{"formula": "Ca₂MnI₆", "sg": "No. 162", "case": "2D slab, 1L", "xc": "r²SCAN+rVV10", "mean NN distance [Å]": 2.976, "distance between the outermost atomic planes [Å]": 3.462, "a-axis length [Å]": 7.551}
{"formula": "FePd₇", "sg": "No. 225", "case": "point defect Pd_Fe×, Fe-rich case, periodic cell with 32 atoms", "xc": "PET-OMat-S (machine-learned potential)", "formation energy [eV]": 0.25}
{"formula": "Ti₃Pd₂PtIn₃", "sg": "No. 189", "xc": "LDA", "electronic density of states near the Fermi level (within about 0.4 eV) [states/eV per atom]": 0.718, "maximum spin magnetic moment on a single atom [Bohr magnetons]": 0.000}
{"formula": "Ti₄VO₈", "sg": "No. 12", "xc": "r²SCAN+rVV10", "electronic density of states near the Fermi level (within about 0.4 eV) [states/eV per atom]": 0.379, "near-E_F spin polarization [%]": 18.37, "maximum spin magnetic moment on a single atom [Bohr magnetons]": 1.542}
{"formula": "VMoMnFeAl", "sg": "No. 160", "case": "neutral vanadium on the aluminum site, 35-site supercell, all Δμ = 0 relative to the elemental phases", "xc": "HSE06", "remark": "doubtful: it includes the strain energy of another functional's geometry", "formation energy [eV]": 0.87}
{"formula": "YCo₄Ni₈", "sg": "No. 12", "case": "point defect V_Co×, 26-site supercell, all Δμ = 0 relative to the elemental phases", "xc": "HSE06", "remark": "doubtful: it includes the strain energy of another functional's geometry", "formation energy [eV]": 0.92}
{"formula": "GaNbO4", "sg": "I41md", "case": "neutral Ga vacancy, 36-atom cell, from the pure elements", "xc": "r²SCAN", "formation energy [eV]": 9.34}
{"formula": "Mg₅Pt₆Al", "sg": "No. 71", "case": "(001) face, 6.2 Å thick", "xc": "r²SCAN+SOC", "remark": "doubtful: it includes the strain energy of another functional's geometry", "surface energy γ [J m⁻²]": 1.53}
{"formula": "Ti₃Cu₂O", "sg": "No. 213", "case": "point defect Mn_Cu, 1 of 8 replaced", "xc": "HSE06", "near-E_F spin polarization [%]": -8.27, "M_tot per cell [Bohr magnetons]": 1.532, "maximum spin magnetic moment on a single atom [Bohr magnetons]": 3.970}
{"formula": "ZrMo2O8", "sg": "P-3m1", "case": "As substituting for Mo, 16.7% As", "xc": "HSE12s", "remark": "doubtful: the run may have ended in a false, metastable or unconverged electronic or spin state", "theoretical max. energy gap near E_F [eV]": 4.290, "theoretical electronic gap between occupied and empty levels [eV]": 0.000}
{"formula": "CuBi", "case": "point defect In_Bi (11-fold site) in a sheet, 1 of 16 replaced", "xc": "HSE06", "ΔE_sub [eV]": 0.15}
{"formula": "Rb₂NaRhCl₆", "sg": "No. 164", "case": "(101̄0) face, 6.0 Å thick", "xc": "r²SCAN", "surface energy γ [J m⁻²]": 0.13}